Task: estimate the r2SCAN result for a Zn atom (bonded to 4 O; 3.38 Å from the defect) at interstitial H (charge +1; as a hydroxyl; nearest metals Zn at 2.4 Å, Zn at 2.6 Å, Ga at 2.6 Å, In at 2.8 Å and Ga at 2.8 Å) in a-In–Ga–Zn–O with cation ratio In:Ga:Zn = 1:1:2 (remark: not checked against measurements; a learned potential made the glass; without the cell's charged background, about 0.2 eV higher per unit of positive charge; with the core hole its sign may differ).
Answer: ΔE$_B$(Zn 1s, initial state) with respect to the pristine-film Zn average 0.27 eV and initial-state zinc 1s core-electron binding energy minus that of the same atom without the defect 0.22 eV

Task: estimate the r2SCAN result for Ir diffusing interstitially in Ta in P4$_2$/mnm.
Answer: Q$_{Bader}$(Ir), lowest-energy state -2.10 e, μ(Ir) in the lowest-energy state 0 μ_B, ground-state relaxation volume 20.1 Å³ and d$_{min}$(Ir-Ta) in the lowest-energy configuration 2.35 Å

Task: estimate the PBEsol ΔSCF on r²SCAN+rVV10 geometries result for a Zr atom (in C6H18N3Zr; bonded to 3 N, and to 2 O of the surface) of the adsorbed product of the step O-Zr(NEtMe)3* + NH3 → O-Zr(NH2)(NEtMe)2* + HNEtMe (earlier: Zr(NEtMe)4 binds at O-H and loses NEtMe as HNEtMe) on (101)-oriented α-cristobalite SiO$_2$ with a single-silanol surface concentration of 4.9 × 10¹⁴ cm⁻² (coverage = 0.61/nm2) (remark: its lab check passed, but had no case like this; its calibration, in a metal, may not carry over; the product may have lower forms; less sure for a transition metal in a compound).
Answer: binding energy E$_b$ of the zirconium 3d5/2 level with respect to the vacuum level of the surface without adsorbates (calibrated to one measured line) 185.89 eV

Task: estimate the BEEF-vdW on rev-vdW-DF2 geometries result for an ordered monolayer of the amine C6H7N (R-NH2 → RNH2*, R = phenyl) on bare w-ZnO(10$\bar{1}$0) (remark: this kind of calculation missed its lab check).
Answer: packing density with the lowest energy per molecule among 2.39, 2.98 and 3.98 2.98 molecules/nm²

Task: estimate the rev-vdW-DF2 result for the reaction Hf(N(CH3)2)(Cp)* → Hf(Cp)* + N(CH3)2* on Hf/N-terminated HfN(100).
Answer: r(Hf···N) of the scissile bond in the transition structure 3.41 Å, imaginary frequency of the transition state (magnitude, rigid slab) 164 cm-1, net charge on the adsorbate at the saddle point (Bader partitioning) -0.50 e and ZPVE correction to the forward barrier height -0.04 eV

Task: estimate the LAK on r²SCAN geometries result for a Zn atom (bonded to 3 O; to 4 O without the defect; 3.87 Å from the defect) at an O vacancy (charge +2; the missing O was bonded to 1 In and 3 Zn; nearest metals Zn at 2.0 Å, Zn at 2.2 Å, Zn at 2.5 Å, In at 2.6 Å and In at 3.3 Å) in a-InZnO (In:Zn = 1:5) (remark: such values missed their lab check; a learned potential made the glass).
Answer: zinc-67 quadrupolar coupling C_Q 56.5 MHz

Q: What does r²SCAN+rVV10 give for the band of the Ru-C stretch of CH bonded to two C and Ru (mixed with the skeletal bend at CH bonded to two C and Ru; one mode per cell) at the reacting site before the step C5H5* → C5H4* + H* (earlier: Cp is adsorbed alone) on bare (0001)-oriented Ru (cell area 1.0 nm²)?
A: The mean length of the bonds involved in the stretch is 2.179 Å, the Cartesian interatomic force constant along the bond is 5.3 eV/Å² and the relative contribution of the named vibration to the band is 46 %.

Q: What does HSE06 on r²SCAN geometries give for an O atom (bonded to 1 In and 2 Ga; 3.85 Å from the defect) at interstitial H (charge +1; as a hydroxyl; nearest metals Ga at 2.3 Å, Ga at 2.5 Å, In at 2.5 Å, Ga at 2.6 Å and Ga at 3.0 Å) in a-InGaO (In:Ga = 1:5) (remark: such values missed their lab check; a learned potential made the glass)?
A: The ¹⁷O QCC (C_Q) is 5.09 MHz.